compound	space group	case	theory	remark	result
AgCuAu2Sn2	Cmme	(010) surface, 6.6 Å film	HSEsol	doubtful	density of states within about 0.2 eV of the Fermi level 0.243 states/eV per atom
NbTi2Sn2S10	C2/m	sheet, 1 layer	HSE06+D3(BJ)	-	density of states within about 0.2 eV of the Fermi level 0.109 states/eV per atom
Ag<sub>4</sub>Cu<sub>3</sub>	C2/m	(0 0 1)-oriented surface, film thickness 15.1 Å	HSE06 hybrid DFT	-	density of states within about 0.2 eV of the Fermi level 0.234 states/eV per atom
VPd<sub>2</sub>Zn	P4/mmm	-	HSE03	-	density of states within about 0.2 eV of the Fermi level 0.500 states/eV per atom; mean Fermi velocity 4.852 10⁵ m/s
ScHfSn	P4/nmm	(100) surface, 6.3 Å film	r2SCAN+SOC	-	density of states within about 0.2 eV of the Fermi level 1.148 states/eV per atom
SrPuO<sub>4</sub>	R-3m	-	DFT (PBEsol)	doubtful	density of states within about 0.2 eV of the Fermi level 0.965 states/eV per atom; spin polarisation near the Fermi level 100 %
iridium (Ir)	R-3m	(10-11)-oriented surface, film thickness 11.7 Å	vdW-DF-C09	-	density of states within about 0.2 eV of the Fermi level 1.270 states/eV per atom
HfPd2Sn	-	(110) film, about 9 Å thick, with Ti for the outermost Hf	HSEsol	-	density of states within about 0.2 eV of the Fermi level 0.470 states/eV per atom
ordered Zr<sub>0.5</sub>Ti<sub>0.5</sub>N	P-3m1	(10-10)-oriented surface, film thickness 9.0 Å	DFT-LDA	-	density of states within about 0.2 eV of the Fermi level 0.443 states/eV per atom
Pt<sub>7</sub>Sn<sub>3</sub>	C2/m	(1 0 0)-oriented surface, film thickness 7.6 Å	N12	-	density of states within about 0.2 eV of the Fermi level 0.494 states/eV per atom
LaZn2GaGe	Imm2	-	BLYP	-	density of states within about 0.2 eV of the Fermi level 0.282 states/eV per atom
SrCoRuGe<sub>2</sub>	I-4m2	(1 0 0)-oriented surface, film thickness 6.2 Å	r2SCAN+rVV10	-	density of states within about 0.2 eV of the Fermi level 0.686 states/eV per atom
Mg<sub>5</sub>TiIr<sub>6</sub>	-	(001)-oriented film, slab thickness ca. 13 Å, Miller indices {110} in the underlying cubic lattice, In substitution at the outermost Mg positions	r2SCAN meta-GGA	-	density of states within about 0.2 eV of the Fermi level 0.424 states/eV per atom
Pd<sub>5</sub>BiSe<sub>2</sub>	I4/mmm	atomically thin sheet, 1L	r2SCAN-L	-	density of states within about 0.2 eV of the Fermi level 0.588 states/eV per atom
ordered Ta<sub>0.2</sub>Nb<sub>0.8</sub>	I4/m	(0 0 1)-oriented surface, film thickness 9.8 Å	DFT-LDA	-	density of states within about 0.2 eV of the Fermi level 0.994 states/eV per atom
Ta<sub>4</sub>Ir<sub>5</sub>Zn	P4/mmm	(1 1 0)-oriented surface, film thickness 8.1 Å	HSE06 hybrid DFT	-	density of states within about 0.2 eV of the Fermi level 0.539 states/eV per atom
cobalt (Co)	P6/mmm	(10-11)-oriented surface, film thickness 9.8 Å	DFT (PBEsol)	-	density of states within about 0.2 eV of the Fermi level 1.037 states/eV per atom; spin polarisation near the Fermi level -69.48 %; largest spin moment on one atom 1.910 μB
PtNi<sub>5</sub>	P4/mmm	-	r2SCAN+rVV10	-	density of states within about 0.2 eV of the Fermi level 1.274 states/eV per atom; spin polarisation near the Fermi level -75.13 %; largest spin moment on one atom 0.810 μB
NaCd4As3	R-3m	(11-20) surface, 6.7 Å film	DFT-LDA	-	density of states within about 0.2 eV of the Fermi level 0.122 states/eV per atom
ScHf<sub>2</sub>Si<sub>2</sub>	P4/mbm	(1 0 0)-oriented surface, film thickness 3.5 Å	HSE03+SOC	-	density of states within about 0.2 eV of the Fermi level 0.934 states/eV per atom
La<sub>2</sub>PdAl<sub>6</sub>	P-3m1	(10-10)-oriented surface, film thickness 10.5 Å	DFT (PBEsol)	-	density of states within about 0.2 eV of the Fermi level 0.504 states/eV per atom
Zr<sub>4</sub>GaPN<sub>2</sub>	P-6m2	(11-20)-oriented surface, film thickness 5.0 Å	r2SCAN meta-GGA	-	density of states within about 0.2 eV of the Fermi level 0.402 states/eV per atom
Zr<sub>3</sub>Pd<sub>5</sub>	P4/mmm	(1 1 0)-oriented surface, film thickness 9.7 Å	DFT (PBEsol)	-	density of states within about 0.2 eV of the Fermi level 0.662 states/eV per atom
Hf<sub>4</sub>RhPd	Cmmm	(1 0 0)-oriented surface, film thickness 4.6 Å	HSE06 hybrid DFT	-	density of states within about 0.2 eV of the Fermi level 0.656 states/eV per atom
Fe<sub>4</sub>Co<sub>3</sub>	R-3m	(0001)-oriented surface, film thickness 11.3 Å	BEEF-vdW	-	density of states within about 0.2 eV of the Fermi level 0.683 states/eV per atom; spin polarisation near the Fermi level -53.91 %; largest spin moment on one atom 3.012 μB
MgLaZnIn2	I-4m2	-	r2SCAN+rVV10	-	density of states within about 0.2 eV of the Fermi level 0.268 states/eV per atom
Be<sub>2</sub>Ru	P6<sub>3</sub>/mmc	(10-10)-oriented surface, film thickness 7.5 Å	DFT-LDA	-	density of states within about 0.2 eV of the Fermi level 0.736 states/eV per atom
Ca<sub>4</sub>SnP	P4/mmm	-	HSE06 hybrid DFT	-	density of states within about 0.2 eV of the Fermi level 0.353 states/eV per atom
ZrCu<sub>2</sub>Sn	P6<sub>3</sub>/mmc	(10-10)-oriented surface, film thickness 3.7 Å	r2SCAN meta-GGA	-	density of states within about 0.2 eV of the Fermi level 0.345 states/eV per atom
CaY<sub>2</sub>Te<sub>3</sub>	Immm	(0 1 0)-oriented surface, film thickness 12.2 Å	r2SCAN meta-GGA	-	density of states within about 0.2 eV of the Fermi level 0.516 states/eV per atom
SrPt2CuSi2	-	(10-10) film, about 11 Å thick (on the ordered crystal's own axes), with Co for the outermost Pt	r2SCAN meta-GGA	-	density of states within about 0.2 eV of the Fermi level 0.409 states/eV per atom; largest spin moment on one atom 1.484 μB
Sr<sub>3</sub>In<sub>4</sub>Al<sub>2</sub>	C2/m	-	BEEF-vdW	-	density of states within about 0.2 eV of the Fermi level 0.426 states/eV per atom